Computed values

Within the study of a molecule's splitting in DFT (r2SCAN, on a path from the gas that only a learned potential relaxed), orthorhombic Mg2Ni2Si(100) (space group Immm) is found to have a H2 dissociation barrier starting from the gas-phase molecule at the r2SCAN level of 0.00 eV.
Within r2SCAN meta-GGA, orthorhombic Hf2TiSi5As(001) (space group Pmmn) (remark: on (001), nearest to As) is found to have a H2 dissociation barrier starting from the gas-phase molecule at the r2SCAN level of 0.95 eV, a r²SCAN transition state energy for dissociative chemisorption of H2 of 0.95 eV and a r2SCAN dissociative adsorption energy of H2 (adjacent fragments) of -0.37 eV.